First-principles data

Compound, Space group, Case, Theory, Remark, Minimum principal component of the elastic dipole tensor for q = 0 (positive = expansive) [eV], Middle principal value of the elastic dipole tensor P_ij at q = 0 (positive = expands the crystal) [eV], Largest eigenvalue of the defect force-dipole tensor at charge 0 (positive when the defect expands the lattice) [eV]
theta-Al2O3, C2/m, "S on O's site next to a vacancy of O, in the lowest form on its migration path", HSE06, not checked against measurements, 6.1, 6.7, 20.1